First-principles data

compound  symmetry  system  theory  remark  result
ZnInGaO4  R3m  Zn migration by the vacancy mechanism, charge: 2, path: the easiest  r2SCAN on a learned potential's paths  -  diffusion energy barrier 1.12 eV
RbSmO$_2$  R-3m  magnesium at the samarium position, under the most favorable growth conditions for the defect  r2SCAN with HSE06 band edges  further charges may be stable  E$_{form}$ (E$_F$ at midgap) 0.79 eV
Ba$_3$Bi$_2$Se$_6$  C2/m  vacancy on the bismuth sublattice, Wyckoff position 4i (0.37, 0, 0.45), at the chemical potential limit that most favours the defect  r2SCAN+rVV10 with HSE06 band edges  further charges may be stable  E$_{form}$ (E$_F$ at midgap) 1.60 eV
2H-moly disulfide  -  palladium at the molybdenum position  HSE  -  charge-state transition level (0/-) referenced to the VBM 0.62 eV; charge-state transition level (0/-) under the CBM 0.84 eV
hafnium(IV) silicate  I4$_1$/amd  boron at the silicon position complexed with lanthanum at the hafnium position  r²SCAN  -  charge-state transition level (0/-) referenced to the VBM 0.56 eV; charge-state transition level (-/2-) referenced to the VBM 1.10 eV
Y$_2$Fe$_{17}$C$_3$  R-3m  (10-11)-oriented surface, terminated by half a layer of Fe over Fe and Fe$_4$C and, on the other side, terminated by half a layer of Fe over 2 Fe  r²SCAN  -  avg. surface energy γ$_s$ 2.43 J/m2; mean tensile surface stress averaged over in-plane directions 1.4 N/m
BaB$_2$Se$_4$  Cc  neodymium at the barium position  r2SCAN+rVV10 with HSE06 band edges  -  zero-phonon line for hole capture in charge state 0 2.08 eV; Franck–Condon relaxation energy on hole trapping by the 0 charge state 0.85 eV; average phonon energy for hole capture in charge state 0 38 meV; crossing-point barrier for nonradiative multiphonon hole capture by the center in charge state 0 0.45 eV; emission peak energy for radiative hole capture in charge state 0 1.23 eV; full width at half maximum of the emission band at room temperature for hole capture at charge 0 0.53 eV
WRu7  P-6m2  dilute Si solute  r²SCAN  it replaces Ru; with a chemical potential of -0.01 eV for the replaced atom  enthalpy of solution from the pure element -0.54 eV
NaTbP$_2$S$_6$  P-1  (-112)-oriented surface, terminated by half a layer of S over half a layer of S and S, from the bulk band edges  r²SCAN  4f levels left out  CBM depth below vacuum 3.48 eV
Sc$_2$In$_4$O$_9$  P-3c1  vacancy on the indium sublattice, crystallographic site 4d, x/a = 1/3, y/b = 2/3, z/c = 0.02  r2SCAN with HSE06 band edges  further charges may be stable  charge-state transition level (3+/2+) referenced to the VBM 0.51 eV; charge-state transition level (3+/2+) under the CBM 3.50 eV; charge-state transition level (2+/+) referenced to the VBM 1.11 eV; charge-state transition level (2+/+) under the CBM 2.89 eV; charge-state transition level (2-/3-) referenced to the VBM 1.91 eV; charge-state transition level (2-/3-) under the CBM 2.10 eV
V$_8$Zn  I4/mmm  (110)-oriented surface, terminated by 3 V over 3 V  r²SCAN  -  E$_{vac}$ − E$_F$ 4.73 eV
Ti$_{0.75}$Zr$_{0.25}$Si  Pnma  randomly mixed alloy  r²SCAN  -  E$_{mix}$ 30.4 meV atom⁻¹; alloy interaction parameter 0.324 eV per shared site; density 4.64 g cm⁻³; volume expansion relative to Vegard's rule 0.7 %
SrZn$_2$As$_2$  P-3m1  zinc self-interstitial, under the most favorable growth conditions for the defect  r2SCAN with HSE06 band edges  -  defect formation energy of the +2 charge state for E$_F$ at the valence band edge 1.23 eV; defect formation energy of the +1 charge state for E$_F$ at the valence band edge 1.62 eV; defect formation energy of the 0 charge state for E$_F$ at the valence band edge 2.36 eV; defect formation energy of the -1 charge state for E$_F$ at the valence band edge 4.22 eV
Ho$_6$Co$_2$Al  Immm  (100)-oriented surface, terminated by Ho over Ho and Ho$_2$Co$_2$Al  r²SCAN  -  E$_{vac}$ − E$_F$ 2.86 eV
InSb$_2$S$_4$Cl  C2/m  vacancy on the antimony sublattice, 4i position, fractional coordinates 0.45, 0, 0.22  r2SCAN+rVV10 with HSE06 band edges  -  zero-phonon line for electron capture in charge state +2 1.65 eV; relaxation energy E$_{rel}$ (electron capture, initial charge +2) 0.48 eV; luminescence band maximum for radiative capture of an electron by the defect with charge +2 1.17 eV; photoluminescence linewidth at room temperature for recombination of a conduction-band electron with the defect in charge state +2 0.39 eV
In$_6$WO$_{12}$  R-3  indium antisite on the tungsten site  r2SCAN with HSE06 band edges  further charges may be stable  zero-phonon line for electron capture in charge state 0 2.17 eV; relaxation energy E$_{rel}$ (electron capture, initial charge 0) 1.38 eV; average phonon energy for electron capture in charge state 0 78 meV; HR factor S, lower limit (e⁻ capture, charge state 0) 17.7; classical NMP barrier (e⁻ capture, initial charge state 0) 0.11 eV